First-principles data

Formula & Space group & System & Functional & Result \\
\hline
MgAg₂SiTe₄ & No. 82 & light: sun, lifetime: 1, gap: HSE06, bands: semilocal & a photovoltaic cell's simulation (drift-diffusion, with HSE06's gap and AMSET on r2SCAN's bands) & solar cell efficiency 16.7 %; open-circuit voltage under solar illumination 0.91 V; Isc per watt of incident sunlight 230 mA/W; fill factor under solar illumination 80 % \\
Zn₂HgMgTe₄ & No. 121 & light: sun, lifetime: 1, gap: HSE06, bands: semilocal & a photovoltaic cell's simulation (drift-diffusion, with HSE06's gap and AMSET on r2SCAN's bands) & solar cell efficiency 18.7 %; open-circuit voltage under solar illumination 0.99 V; Isc per watt of incident sunlight 235 mA/W; fill factor under solar illumination 81 % \\
Ga₉As₈N & No. 1 & - & a photovoltaic cell's simulation (drift-diffusion, with HSE06's gap and AMSET on r2SCAN's bands) & solar cell efficiency 4.2 %; fill factor under solar illumination 51 %; Isc per watt of incident sunlight 432 mA/W; open-circuit voltage under solar illumination 0.19 V \\
PtRb₄C₂I₂ & No. 12 & light: sun, lifetime: 1, gap: HSE06, bands: semilocal & a photovoltaic cell's simulation (drift-diffusion, with HSE06's gap and AMSET on r2SCAN's bands) & solar cell efficiency 16.7 %; open-circuit voltage under solar illumination 0.79 V; Isc per watt of incident sunlight 276 mA/W; fill factor under solar illumination 77 % \\
Pt₂K₄Rb₅C₄I₅ & No. 12 & light: sun, lifetime: 1, gap: HSE06, bands: semilocal & a photovoltaic cell's simulation (drift-diffusion, with HSE06's gap and AMSET on r2SCAN's bands) & solar cell efficiency 16.4 %; open-circuit voltage under solar illumination 0.75 V; Isc per watt of incident sunlight 286 mA/W; fill factor under solar illumination 77 % \\
GaSc₂Sr₂BaLiAs₂O₅ & No. 67 & - & a photovoltaic cell's simulation (drift-diffusion, with HSE06's gap and AMSET on r2SCAN's bands) & solar cell efficiency 3.7 %; fill factor under solar illumination 80 %; Isc per watt of incident sunlight 43 mA/W; open-circuit voltage under solar illumination 1.09 V \\
In₄Zn₂HgSe₉ & No. 5 & light: sun, lifetime: 1, gap: HSE06, bands: semilocal & a photovoltaic cell's simulation (drift-diffusion, with HSE06's gap and AMSET on r2SCAN's bands) & solar cell efficiency 18.5 %; open-circuit voltage under solar illumination 0.97 V; Isc per watt of incident sunlight 235 mA/W; fill factor under solar illumination 81 % \\
MgCu₂GeSe₄ & No. 7 & light: sun, lifetime: 1, gap: HSE06, bands: semilocal & a photovoltaic cell's simulation (drift-diffusion, with HSE06's gap and AMSET on r2SCAN's bands) & solar cell efficiency 18.3 %; open-circuit voltage under solar illumination 0.71 V; Isc per watt of incident sunlight 333 mA/W; fill factor under solar illumination 77 % \\
monoclinic GeAs & C2/m & - & a photovoltaic cell's simulation (drift-diffusion, with HSE06's gap and AMSET on r2SCAN's bands) & solar cell efficiency 8.1 %; fill factor under solar illumination 63 %; Isc per watt of incident sunlight 395 mA/W; open-circuit voltage under solar illumination 0.33 V \\
PtSr₂I₂ & No. 164 & light: sun, lifetime: 1, gap: HSE06, bands: semilocal & a photovoltaic cell's simulation (drift-diffusion, with HSE06's gap and AMSET on r2SCAN's bands) & solar cell efficiency 11.8 %; open-circuit voltage under solar illumination 1.10 V; Isc per watt of incident sunlight 130 mA/W; fill factor under solar illumination 82 % \\
wurtzite AlP & P63mc & light: sun, lifetime: 1, gap: HSE06, bands: semilocal & a photovoltaic cell's simulation (drift-diffusion, with HSE06's gap and AMSET on r2SCAN's bands) & solar cell efficiency 0.3 %; open-circuit voltage under solar illumination 1.61 V; Isc per watt of incident sunlight 2 mA/W; fill factor under solar illumination 75 % \\
AlGa₆As₇ & No. 146 & light: sun, lifetime: 1, gap: HSE06, bands: hse06 & a photovoltaic cell's simulation (drift-diffusion, with HSE06's gap and carriers and r2SCAN's spectrum) & solar cell efficiency 19.6 %; open-circuit voltage under solar illumination 0.85 V; Isc per watt of incident sunlight 288 mA/W; fill factor under solar illumination 80 % \\